First-principles data

monoclinic HfTi2CrC2N2 [Cm], Cm order with 58% unlike pairs by PET-OMat-S (machine-learned potential) => total energy with respect to the Cm configuration with 29% unlike-atom pairs 5.067 meV/atom